Relaxed structures from a DFT study of P on N's site at the threading edge (a-type) dislocation in GaN (P63mc)

They can include metastable forms and reference structures, such as a clean host or a free molecule. Learned potentials proposed many of the starting structures, and made any amorphous part.

The defect in the dipole's cell (Ga340N339P, charge +1, net moment 1 μB), relaxed in r2SCAN:
680
Lattice="27.1075 0 -0.0001 1.6682 27.6389 -0.0003 0 0 10.3674" pbc="T T T"
Ga 19.423 0.203 -0.001
Ga 22.789 0.193 -0.001
Ga 16.012 0.383 0.002
Ga 26.203 0.354 -0.001
Ga 2.505 0.539 -0.001
Ga 12.629 0.56 0
Ga 5.899 0.701 -0.001
Ga 9.253 0.712 -0.001
Ga 22.715 11.142 0
Ga 19.643 11.181 0.001
Ga 21.189 13.905 0.001
Ga 24.24 13.931 0.002
Ga 18.18 14.075 0.003
Ga 22.721 16.59 0.009
Ga 19.734 16.764 0.014
Ga 16.784 17.06 0.004
Ga 13.782 17.255 0.001
Ga 24.128 19.416 0.016
Ga 18.464 19.813 0.01
Ga 27.018 19.851 0
Ga 15.428 19.988 0.007
Ga 12.336 20.116 0.002
Ga 25.036 22.508 0.001
Ga 14.057 22.814 0
Ga 10.835 22.902 -0.001
Ga 22.753 25.052 0.009
Ga 19.24 25.296 0.007
Ga 26.271 25.263 0.002
Ga 2.57 25.445 -0.001
Ga 15.872 25.441 0.001
Ga 9.236 25.642 -0.001
Ga 12.538 25.587 0
Ga 21.324 19.307 0.265
P 22.257 21.412 0.487
N 21.16 8.38 1.947
N 24.296 8.399 1.945
N 18.034 8.452 1.947
N 27.409 8.518 1.943
N 14.947 8.608 1.944
N 3.341 8.737 1.935
N 11.936 8.829 1.931
N 6.17 9.146 1.89
N 9.123 9.21 1.881
N 19.649 11.195 1.941
N 22.714 11.154 1.939
N 25.767 11.246 1.938
N 16.622 11.358 1.942
N 1.664 11.457 1.935
N 13.633 11.572 1.937
N 4.595 11.774 1.92
N 10.698 11.846 1.918
N 7.639 11.932 1.914
N 21.194 13.917 1.932
N 24.222 13.963 1.933
N 18.196 14.101 1.942
N 27.211 14.178 1.933
N 15.22 14.331 1.941
N 3.067 14.46 1.93
N 12.24 14.547 1.933
N 6.105 14.632 1.928
N 9.188 14.658 1.929
N 22.701 16.637 1.925
N 19.75 16.793 1.943
N 25.667 16.873 1.925
N 16.803 17.085 1.946
N 1.521 17.169 1.934
N 4.562 17.347 1.935
N 13.797 17.277 1.942
N 7.649 17.42 1.936
N 10.741 17.395 1.938
N 24.006 19.476 1.925
N 26.964 19.86 1.937
N 2.943 20.049 1.94
N 12.35 20.12 1.948
N 6.068 20.152 1.943
N 9.212 20.175 1.945
N 25.016 22.47 1.938
N 20.28 22.629 1.905
N 28.231 22.674 1.947
N 4.369 22.825 1.949
N 19.428 0.161 1.969
N 22.783 0.152 1.969
N 16.022 0.337 1.966
N 26.196 0.313 1.963
N 2.5 0.502 1.962
N 12.635 0.525 1.965
N 5.897 0.677 1.967
N 9.254 0.69 1.969
N 17.803 2.935 1.962
N 21.119 2.875 1.961
N 24.438 2.91 1.961
N 0.707 3.052 1.96
N 14.437 3.095 1.961
N 4.124 3.25 1.965
N 11.034 3.295 1.966
N 7.583 3.462 1.979
N 19.51 5.631 1.955
N 22.763 5.613 1.955
N 16.244 5.729 1.957
N 26.037 5.678 1.956
N 2.256 5.833 1.96
N 12.928 5.904 1.959
N 5.671 6.105 1.971
N 9.515 6.181 1.969
N 18.564 19.799 1.957
N 15.465 19.991 1.952
N 17.278 22.636 1.961
N 14.059 22.802 1.956
N 7.608 22.9 1.952
N 10.836 22.892 1.954
N 22.762 24.989 1.985
N 19.258 25.231 1.974
N 26.266 25.216 1.965
N 2.566 25.41 1.958
N 15.879 25.406 1.963
N 5.921 25.565 1.959
N 9.235 25.622 1.961
N 12.542 25.565 1.962
Ga 19.451 2.026 2.591
Ga 22.782 2.015 2.59
Ga 16.081 2.181 2.592
Ga 26.158 2.153 2.591
Ga 2.455 2.339 2.594
Ga 12.693 2.368 2.594
Ga 5.884 2.533 2.597
Ga 9.281 2.55 2.596
Ga 21.132 4.723 2.59
Ga 17.855 4.783 2.589
Ga 24.412 4.756 2.589
Ga 0.628 4.886 2.59
Ga 14.541 4.933 2.589
Ga 4.017 5.082 2.596
Ga 11.156 5.134 2.593
Ga 7.568 5.324 2.632
Ga 19.575 7.473 2.592
Ga 22.735 7.453 2.591
Ga 25.893 7.515 2.591
Ga 16.435 7.568 2.591
Ga 1.909 7.655 2.592
Ga 13.344 7.725 2.591
Ga 4.94 7.869 2.593
Ga 10.349 7.934 2.589
Ga 21.17 10.211 2.593
Ga 24.267 10.23 2.592
Ga 18.088 10.287 2.594
Ga 15.055 10.449 2.591
Ga 27.335 10.352 2.59
Ga 3.238 10.573 2.586
Ga 12.066 10.665 2.585
Ga 6.156 10.941 2.585
Ga 9.151 10.991 2.582
Ga 19.648 13.014 2.594
Ga 22.719 12.97 2.592
Ga 25.776 13.068 2.589
Ga 16.639 13.193 2.592
Ga 1.67 13.292 2.585
Ga 13.659 13.413 2.587
Ga 4.631 13.586 2.586
Ga 7.653 13.727 2.586
Ga 10.686 13.652 2.587
Ga 21.185 15.708 2.596
Ga 24.246 15.769 2.592
Ga 18.194 15.926 2.601
Ga 27.235 16.004 2.586
Ga 15.234 16.172 2.591
Ga 3.094 16.285 2.586
Ga 6.124 16.447 2.587
Ga 12.235 16.37 2.59
Ga 9.189 16.473 2.588
Ga 22.536 18.434 2.555
Ga 19.972 18.622 2.554
Ga 25.601 18.674 2.601
Ga 16.93 18.915 2.596
Ga 1.466 18.999 2.584
Ga 13.863 19.106 2.591
Ga 4.536 19.172 2.587
Ga 7.646 19.245 2.587
Ga 10.764 19.221 2.589
Ga 23.623 21.273 2.552
Ga 18.804 21.613 2.615
Ga 26.702 21.678 2.6
Ga 15.614 21.823 2.592
Ga 2.794 21.874 2.586
Ga 6.01 21.981 2.586
Ga 9.219 22.006 2.588
Ga 12.42 21.952 2.59
Ga 20.948 24.287 2.609
Ga 24.613 24.276 2.594
Ga 17.506 24.471 2.587
Ga 28.034 24.498 2.586
Ga 14.166 24.637 2.59
Ga 4.284 24.656 2.587
Ga 7.591 24.736 2.588
Ga 10.873 24.729 2.589
Ga 22.772 26.899 2.592
Ga 19.347 27.074 2.594
Ga 26.2 27.056 2.593
Ga 2.507 27.243 2.591
Ga 15.95 27.246 2.592
Ga 5.9 27.406 2.59
Ga 12.578 27.411 2.591
Ga 9.245 27.469 2.591
Ga 7.665 8.44 2.714
N 21.133 4.735 4.548
N 17.858 4.796 4.548
N 24.411 4.773 4.547
N 0.623 4.91 4.548
N 14.55 4.95 4.548
N 19.578 7.473 4.539
N 22.734 7.456 4.538
N 25.886 7.517 4.536
N 1.893 7.649 4.53
N 16.447 7.563 4.536
N 13.369 7.711 4.529
N 4.912 7.846 4.521
N 10.391 7.904 4.516
N 7.675 8.148 4.509
N 21.17 10.207 4.534
N 24.269 10.226 4.533
N 18.086 10.278 4.535
N 27.342 10.34 4.53
N 15.053 10.431 4.532
N 3.249 10.555 4.525
N 12.062 10.645 4.524
N 6.175 10.895 4.503
N 9.141 10.951 4.498
N 19.643 13.01 4.532
N 22.719 12.969 4.529
N 25.789 13.056 4.526
N 16.629 13.177 4.533
N 1.687 13.274 4.525
N 13.646 13.391 4.53
N 4.65 13.562 4.518
N 10.674 13.629 4.518
N 7.657 13.706 4.513
N 21.183 15.724 4.528
N 24.261 15.755 4.52
N 18.185 15.915 4.538
N 27.245 15.992 4.524
N 15.224 16.151 4.535
N 3.107 16.267 4.525
N 6.13 16.433 4.524
N 12.225 16.352 4.53
N 9.186 16.459 4.526
N 22.691 18.416 4.474
N 19.812 18.632 4.498
N 25.625 18.684 4.523
N 16.89 18.91 4.539
N 1.475 18.988 4.527
N 13.848 19.095 4.538
N 4.538 19.165 4.531
N 7.645 19.239 4.533
N 10.758 19.213 4.535
N 23.49 21.293 4.451
N 2.774 21.88 4.544
N 6.003 21.987 4.543
N 9.22 22.011 4.544
N 12.43 21.955 4.547
N 4.278 24.676 4.55
N 7.59 24.752 4.55
N 19.45 2.043 4.556
N 22.784 2.035 4.555
N 16.085 2.203 4.553
N 26.157 2.182 4.552
N 2.455 2.372 4.556
N 12.696 2.394 4.557
N 5.886 2.555 4.565
N 9.281 2.569 4.566
N 4.013 5.11 4.557
N 11.164 5.157 4.556
N 7.576 5.333 4.59
N 18.881 21.617 4.568
N 26.644 21.688 4.558
N 15.643 21.824 4.552
N 20.961 24.271 4.568
N 24.585 24.305 4.562
N 17.521 24.486 4.556
N 28.02 24.522 4.551
N 10.876 24.743 4.551
N 14.174 24.652 4.554
N 22.769 26.913 4.566
N 19.354 27.092 4.557
N 26.196 27.081 4.558
N 2.505 27.274 4.553
N 15.955 27.271 4.556
N 5.901 27.432 4.555
N 12.579 27.432 4.557
N 9.246 27.489 4.557
Ga 24.053 19.586 5.115
Ga 24.858 22.451 5.137
Ga 19.428 0.199 5.187
Ga 22.79 0.19 5.183
Ga 16.017 0.374 5.188
Ga 26.201 0.351 5.183
Ga 2.504 0.538 5.183
Ga 12.631 0.558 5.184
Ga 5.899 0.7 5.183
Ga 9.254 0.711 5.183
Ga 21.12 2.899 5.181
Ga 24.443 2.94 5.18
Ga 17.801 2.963 5.181
Ga 0.709 3.086 5.181
Ga 14.436 3.126 5.18
Ga 4.126 3.285 5.181
Ga 11.034 3.329 5.179
Ga 7.584 3.473 5.182
Ga 19.512 5.643 5.179
Ga 22.763 5.626 5.179
Ga 16.248 5.74 5.176
Ga 26.034 5.693 5.177
Ga 2.251 5.849 5.173
Ga 12.935 5.915 5.169
Ga 5.674 6.129 5.169
Ga 9.508 6.215 5.164
Ga 18.035 8.445 5.182
Ga 21.16 8.377 5.182
Ga 24.296 8.396 5.181
Ga 27.408 8.508 5.18
Ga 14.952 8.592 5.18
Ga 3.338 8.717 5.179
Ga 11.948 8.805 5.176
Ga 6.209 9.089 5.16
Ga 9.101 9.155 5.154
Ga 22.715 11.146 5.184
Ga 19.644 11.185 5.185
Ga 25.777 11.23 5.182
Ga 16.613 11.338 5.183
Ga 1.678 11.436 5.178
Ga 13.624 11.547 5.178
Ga 4.621 11.745 5.173
Ga 10.682 11.817 5.172
Ga 7.644 11.906 5.17
Ga 21.19 13.914 5.19
Ga 24.236 13.943 5.184
Ga 18.182 14.079 5.189
Ga 27.23 14.158 5.178
Ga 15.202 14.303 5.182
Ga 3.091 14.436 5.177
Ga 12.223 14.522 5.18
Ga 6.117 14.614 5.176
Ga 9.184 14.641 5.177
Ga 22.721 16.628 5.181
Ga 19.737 16.787 5.195
Ga 25.68 16.865 5.18
Ga 1.54 17.149 5.177
Ga 16.779 17.061 5.192
Ga 4.573 17.333 5.179
Ga 13.781 17.256 5.186
Ga 7.651 17.41 5.179
Ga 10.733 17.381 5.182
Ga 18.462 19.79 5.209
Ga 26.993 19.857 5.174
Ga 2.95 20.044 5.178
Ga 15.428 19.984 5.19
Ga 6.07 20.15 5.18
Ga 12.336 20.115 5.185
Ga 9.208 20.173 5.182
Ga 17.29 22.661 5.204
Ga 28.206 22.691 5.175
Ga 4.363 22.838 5.179
Ga 14.065 22.813 5.188
Ga 7.607 22.911 5.181
Ga 10.837 22.901 5.183
Ga 22.784 25.045 5.2
Ga 26.264 25.244 5.185
Ga 19.244 25.275 5.198
Ga 2.566 25.442 5.182
Ga 15.875 25.437 5.188
Ga 5.923 25.588 5.182
Ga 9.236 25.641 5.183
Ga 12.54 25.586 5.184
Ga 20.407 22.586 5.321
Ga 21.32 19.281 5.387
N 16.019 0.344 7.148
N 26.193 0.309 7.147
N 2.499 0.501 7.146
N 12.634 0.527 7.148
N 17.802 2.937 7.146
N 21.12 2.877 7.144
N 24.438 2.911 7.144
N 0.706 3.051 7.144
N 14.436 3.098 7.145
N 4.123 3.249 7.149
N 11.034 3.295 7.149
N 19.511 5.633 7.139
N 22.763 5.615 7.138
N 16.244 5.731 7.141
N 26.036 5.678 7.139
N 2.255 5.833 7.143
N 12.928 5.906 7.143
N 21.16 8.383 7.131
N 24.296 8.402 7.129
N 18.035 8.455 7.13
N 27.409 8.518 7.127
N 14.948 8.61 7.128
N 3.341 8.736 7.119
N 11.936 8.829 7.114
N 6.17 9.146 7.073
N 9.123 9.21 7.065
N 19.651 11.204 7.125
N 22.712 11.161 7.123
N 25.767 11.246 7.121
N 16.624 11.363 7.126
N 1.664 11.457 7.118
N 13.633 11.572 7.12
N 4.595 11.774 7.104
N 10.698 11.846 7.101
N 7.638 11.932 7.097
N 21.195 13.942 7.119
N 24.224 13.963 7.114
N 18.2 14.114 7.126
N 27.211 14.178 7.116
N 15.219 14.331 7.125
N 3.067 14.46 7.114
N 12.239 14.546 7.117
N 6.105 14.632 7.111
N 9.188 14.658 7.112
N 22.717 16.662 7.103
N 19.757 16.857 7.131
N 25.673 16.875 7.111
N 16.792 17.089 7.132
N 1.526 17.171 7.118
N 4.564 17.348 7.118
N 13.792 17.277 7.126
N 7.648 17.421 7.12
N 10.739 17.395 7.122
N 24.097 19.526 7.073
N 18.453 19.819 7.14
N 27.011 19.871 7.113
N 15.423 20.001 7.132
N 2.957 20.053 7.121
N 12.335 20.123 7.13
N 6.071 20.153 7.125
N 9.208 20.177 7.127
N 24.884 22.449 7.13
N 17.298 22.644 7.145
N 28.211 22.68 7.13
N 4.364 22.826 7.133
N 14.063 22.804 7.14
N 7.606 22.901 7.135
N 10.836 22.893 7.137
N 2.561 25.409 7.142
N 15.879 25.409 7.148
N 5.919 25.565 7.143
N 9.235 25.623 7.144
N 12.541 25.566 7.145
N 19.427 0.166 7.155
N 22.782 0.155 7.152
N 5.896 0.677 7.151
N 9.253 0.69 7.152
N 7.582 3.462 7.162
N 5.671 6.105 7.155
N 9.515 6.181 7.152
N 21.357 19.595 7.185
N 20.525 22.49 7.156
N 22.766 25.004 7.17
N 19.253 25.242 7.15
N 26.253 25.2 7.151
Ga 25.662 18.683 7.747
Ga 26.681 21.675 7.746
Ga 19.451 2.028 7.775
Ga 22.782 2.016 7.774
Ga 16.08 2.183 7.775
Ga 26.156 2.151 7.774
Ga 2.454 2.339 7.777
Ga 12.693 2.37 7.777
Ga 5.884 2.533 7.78
Ga 9.281 2.55 7.78
Ga 21.132 4.724 7.773
Ga 17.855 4.784 7.773
Ga 24.412 4.756 7.773
Ga 0.627 4.886 7.774
Ga 14.54 4.935 7.773
Ga 4.017 5.082 7.78
Ga 11.156 5.135 7.777
Ga 7.567 5.324 7.816
Ga 19.575 7.475 7.775
Ga 22.735 7.455 7.775
Ga 25.893 7.516 7.775
Ga 16.436 7.57 7.775
Ga 1.909 7.655 7.775
Ga 13.344 7.726 7.774
Ga 4.94 7.868 7.776
Ga 10.349 7.934 7.772
Ga 21.17 10.214 7.776
Ga 24.265 10.233 7.775
Ga 18.09 10.291 7.777
Ga 27.335 10.352 7.773
Ga 15.056 10.451 7.774
Ga 3.238 10.573 7.77
Ga 12.067 10.664 7.768
Ga 6.156 10.94 7.769
Ga 9.151 10.991 7.766
Ga 19.652 13.026 7.778
Ga 22.717 12.979 7.775
Ga 25.777 13.067 7.772
Ga 16.642 13.2 7.775
Ga 1.671 13.291 7.768
Ga 13.659 13.412 7.771
Ga 4.632 13.585 7.77
Ga 7.653 13.727 7.769
Ga 10.686 13.651 7.771
Ga 21.188 15.747 7.773
Ga 24.251 15.765 7.77
Ga 18.202 15.944 7.775
Ga 27.241 16.002 7.767
Ga 15.23 16.17 7.776
Ga 3.097 16.284 7.769
Ga 6.125 16.446 7.771
Ga 12.232 16.368 7.774
Ga 9.188 16.472 7.772
Ga 22.695 18.434 7.795
Ga 19.837 18.689 7.825
Ga 16.875 18.928 7.783
Ga 1.492 19.001 7.77
Ga 13.841 19.109 7.777
Ga 4.543 19.174 7.77
Ga 7.646 19.245 7.771
Ga 10.757 19.221 7.773
Ga 23.621 21.189 7.795
Ga 18.886 21.633 7.752
Ga 15.629 21.828 7.771
Ga 2.787 21.875 7.764
Ga 6.007 21.982 7.768
Ga 9.218 22.007 7.771
Ga 12.422 21.954 7.772
Ga 20.924 24.257 7.764
Ga 24.579 24.281 7.774
Ga 17.512 24.474 7.771
Ga 28.027 24.501 7.771
Ga 14.167 24.639 7.773
Ga 4.281 24.657 7.77
Ga 7.59 24.736 7.772
Ga 10.873 24.73 7.773
Ga 22.767 26.9 7.776
Ga 26.194 27.049 7.77
Ga 19.343 27.073 7.775
Ga 2.506 27.242 7.773
Ga 15.95 27.248 7.775
Ga 5.9 27.406 7.774
Ga 12.578 27.412 7.775
Ga 9.244 27.469 7.775
Ga 7.665 8.44 7.897
N 19.451 2.048 9.74
N 22.784 2.037 9.739
N 16.081 2.212 9.737
N 26.157 2.184 9.735
N 2.455 2.372 9.739
N 12.694 2.397 9.741
N 5.886 2.555 9.749
N 9.281 2.57 9.749
N 21.133 4.736 9.731
N 17.858 4.798 9.732
N 24.411 4.774 9.731
N 0.623 4.91 9.732
N 14.549 4.953 9.732
N 4.014 5.11 9.741
N 11.163 5.157 9.74
N 19.578 7.473 9.722
N 22.734 7.456 9.722
N 25.887 7.516 9.719
N 1.894 7.648 9.714
N 16.446 7.563 9.719
N 13.368 7.711 9.712
N 4.912 7.845 9.705
N 10.391 7.905 9.699
N 7.675 8.147 9.693
N 21.169 10.205 9.718
N 24.27 10.224 9.716
N 18.085 10.276 9.717
N 27.344 10.337 9.713
N 15.052 10.43 9.715
N 3.251 10.553 9.708
N 12.062 10.645 9.707
N 6.176 10.895 9.687
N 9.141 10.951 9.682
N 19.64 13.005 9.714
N 22.721 12.963 9.711
N 25.794 13.049 9.709
N 16.627 13.174 9.716
N 1.693 13.269 9.708
N 13.646 13.391 9.714
N 4.652 13.561 9.701
N 10.674 13.629 9.702
N 7.658 13.706 9.697
N 21.182 15.712 9.702
N 24.27 15.739 9.7
N 18.181 15.906 9.712
N 27.262 15.979 9.704
N 15.224 16.151 9.72
N 3.113 16.265 9.708
N 6.133 16.432 9.708
N 12.225 16.351 9.714
N 9.187 16.459 9.709
N 22.71 18.376 9.716
N 25.68 18.657 9.682
N 16.888 18.912 9.732
N 1.492 18.986 9.714
N 13.846 19.096 9.725
N 4.545 19.164 9.715
N 7.647 19.239 9.717
N 10.758 19.213 9.72
N 23.611 21.261 9.745
N 18.815 21.633 9.713
N 26.68 21.676 9.708
N 15.624 21.827 9.734
N 2.785 21.878 9.723
N 6.006 21.987 9.725
N 9.219 22.011 9.727
N 12.424 21.955 9.73
N 24.583 24.298 9.748
N 20.907 24.364 9.726
N 17.514 24.498 9.745
N 28.02 24.521 9.737
N 4.279 24.677 9.733
N 10.874 24.744 9.735
N 14.17 24.655 9.738
N 7.59 24.752 9.733
N 19.341 27.116 9.741
N 26.196 27.088 9.737
N 2.505 27.275 9.737
N 15.951 27.276 9.74
N 5.901 27.432 9.739
N 12.578 27.433 9.741
N 9.245 27.489 9.74
N 7.575 5.333 9.774
N 19.809 18.608 9.763
N 22.771 26.919 9.752
Ga 9.508 6.216 10.347
Ga 6.209 9.089 10.344
Ga 9.101 9.155 10.337
Ga 20.379 22.604 10.343
Ga 21.12 2.901 10.364
Ga 24.443 2.941 10.364
Ga 17.8 2.964 10.364
Ga 0.71 3.086 10.364
Ga 14.434 3.129 10.364
Ga 4.126 3.285 10.364
Ga 11.033 3.33 10.363
Ga 7.584 3.473 10.366
Ga 19.512 5.643 10.362
Ga 22.763 5.626 10.362
Ga 16.247 5.74 10.359
Ga 26.035 5.692 10.36
Ga 2.251 5.848 10.357
Ga 12.933 5.916 10.353
Ga 5.675 6.129 10.352
Ga 18.035 8.444 10.365
Ga 21.16 8.376 10.365
Ga 24.296 8.395 10.365
Ga 27.409 8.506 10.364
Ga 14.952 8.592 10.364
Ga 3.339 8.716 10.363
Ga 11.948 8.806 10.36
Ga 25.779 11.225 10.366
Ga 16.612 11.336 10.366
Ga 1.68 11.433 10.361
Ga 13.624 11.547 10.362
Ga 4.622 11.744 10.356
Ga 10.682 11.817 10.356
Ga 7.644 11.906 10.354
Ga 27.237 14.148 10.363
Ga 15.202 14.303 10.366
Ga 3.093 14.434 10.36
Ga 12.223 14.522 10.364
Ga 6.119 14.613 10.36
Ga 9.185 14.64 10.361
Ga 25.699 16.831 10.363
Ga 1.549 17.144 10.363
Ga 4.577 17.332 10.363
Ga 7.652 17.409 10.363
Ga 10.734 17.381 10.366
Ga 2.962 20.044 10.366
Ga 6.074 20.15 10.365
Ga 9.209 20.173 10.366
Ga 17.277 22.661 10.365
Ga 28.233 22.692 10.36
Ga 4.37 22.839 10.363
Ga 7.608 22.911 10.365
Ga 5.924 25.589 10.365
